With transition-state theory on ωB97M-V//r2SCAN+rVV10, we obtain for the reaction O-Sn(NMe2)3* + NH3 → O-Sn(NH2)(NMe2)2* + HNMe2 (co-reactant's ligand exchange; following O-H* + Sn(NMe2)4 → O-Sn(NMe2)3* + HNMe2; the grafted Sn is bonded to one O of the surface) on α-cristobalite SiO2(101) with 4.9 single silanols per nm² (1.63 nm² cell) (remark: r2SCAN+rVV10 missed its lab check on barriers; the products lie above the transition state) a log10(rate/s⁻¹) per free site from the gas at 1 Torr, 100 °C of 3.1, a log10(rate/s⁻¹) per free site from the gas at 1 Torr, 200 °C of 2.6, a log10(rate/s⁻¹) per free site from the gas at 1 Torr, 300 °C of 2.4, a log10(rate/s⁻¹) per free site from the gas at 1 Torr, 400 °C of 2.2, a log10 of the rate coefficient in s⁻¹ for crossing the barrier out of the adsorbed state at 100 °C of 5.6 and a log10 of the rate coefficient in s⁻¹ for crossing the barrier out of the adsorbed state at 200 °C of 6.8. Calculations on an ordered monolayer of the carboxylic acid C12H24O2 (R-COOH → RCOO* + H*, R = undecyl, H* on a surface anion) on pristine (101) face of TiO$_2$ in the anatase structure (Γ = 5.17 molecules nm⁻², 2/cell) with rev-vdW-DF2 (remark: this kind of calculation missed its lab check; such changes were mostly too negative) yield a work function change upon coating (vacuum level shift, no band bending) of -0.87 eV.